{"formula": "NiPd3", "case": "(0001) slab, about 9 Å thick, with Pt for the outermost Pd", "xc": "SOGGA", "electron work function [eV]": 5.58}
{"formula": "rhombohedral TaCu3S3Te", "sg": "R3m", "case": "Co(Cu) defect, 1 in 12", "xc": "r²SCAN", "net magnetic moment of the simulation cell (spin only) [Bohr magnetons]": 2, "maximum local spin moment [Bohr magnetons]": 1.840}
{"formula": "tetragonal AgRhBa2N", "sg": "P4/mmm", "xc": "HSE", "electronic DOS in a window of about ±0.4 eV centered on the Fermi energy [states/eV per atom]": 0.346}
{"formula": "monoclinic SnGe4O9", "sg": "C2", "case": "neutral Sn(Ge) defect (site 1 of 3), 28-atom cell, from the pure elements", "xc": "PET-MAD-S 1.6 (machine-learned potential)", "formation energy E_f [eV]": 0.31}